Computed values

compound & symmetry & system & functional & remark & result \\
\hline
Ta5Nb2Ru7 & P4/mmm & +4.5% biaxial strain in the (001) plane & MACE-MPA-0 (machine-learned potential) & - & strain energy 34.23 meV/atom; average in-plane normal stress (+ tensile, − compressive) 2.656 GPa \\
TaW$_3$Ag & Cm & -2% strain applied along the [001] axis & EAM (force field) & - & strain energy 6.927 meV/atom; uniaxial tensile stress (negative in compression) -6.717 GPa \\
Ge2BiSb3Te8 & R3m & +1.5% biaxial strain in the (0001) plane & rev-vdW-DF2 & - & strain energy 2.902 meV/atom; average in-plane normal stress (+ tensile, − compressive) 0.989 GPa \\
VSnS$_4$ & - & 2D sheet, biaxially strained in plane by +2% & PET-OMat-S (machine-learned potential) & - & strain energy 7.235 meV/atom; mean in-plane 2D stress (positive = tensile) 1.526 N/m \\
orthorhombic germanium monosulfide & Pnma & (100) plane strained biaxially by +2.4%, remaining dimensions unchanged & rev-vdW-DF2 & - & strain energy 6.915 meV/atom; average in-plane normal stress (+ tensile, − compressive) 2.211 GPa \\
ordered Bi$_2$S$_{1.5}$Te$_{1.5}$ & - & 2D sheet, biaxially strained in plane by +1.6% & PBE+D3(BJ) & - & strain energy 3.940 meV/atom; mean in-plane 2D stress (positive = tensile) 1.252 N/m \\
Hf2CN & R-3m & -3% biaxial strain in the (0001) plane, other dimensions held & PBEsol & doubtful & strain energy 47.58 meV/atom \\
In$_2$GaAl$_3$N$_6$ & Cm & uniaxial ε_[010] = +1.6%, ε$_⊥$ = 0 & MACE-MPA-0 (machine-learned potential) & - & strain energy 2.728 meV/atom; uniaxial tensile stress (negative in compression) 4.306 GPa \\
NbV & Cmmm & -2.4% (010) biaxial strain & PBEsol & doubtful: the smearing may have much effect on the result & strain energy 11.72 meV/atom \\
ordered Sn$_{0.125}$Si$_{0.875}$ & Amm2 & +2% (001) biaxial strain & CHGNet 0.3.0 (machine-learned potential) & - & strain energy 3.194 meV/atom; average in-plane normal stress (+ tensile, − compressive) 1.101 GPa \\
Sn3Ge5 & P3m1 & +1% uniaxial strain along [1-100] & PBE & - & strain energy 0.576 meV/atom; uniaxial tensile stress (negative in compression) 0.787 GPa \\
CdHgAsI & R3m & (0001) plane strained biaxially by -3%, remaining dimensions unchanged & PBE & - & strain energy 18.14 meV/atom; average in-plane normal stress (+ tensile, − compressive) -2.800 GPa \\
Ge$_5$Si$_2$C & P3m1 & -1.5% strain applied along the [11-20] axis & LDA & - & strain energy 1.979 meV/atom; uniaxial tensile stress (negative in compression) -2.286 GPa \\
ordered CdS$_{0.4}$Se$_{0.2}$Te$_{0.4}$ & R3m & +2% (0001) biaxial strain & MACE-MPA-0 (machine-learned potential) & - & strain energy 5.606 meV/atom; average in-plane normal stress (+ tensile, − compressive) 1.404 GPa \\
AgCuIn & Cm & +3% (001) biaxial strain & r2SCAN & doubtful & strain energy 4.730 meV/atom \\
MgGeO3 & R32 & +0.8% biaxial strain in the (11-20) plane & MACE-MPA-0 (machine-learned potential) & - & strain energy 1.258 meV/atom; average in-plane normal stress (+ tensile, − compressive) 2.478 GPa \\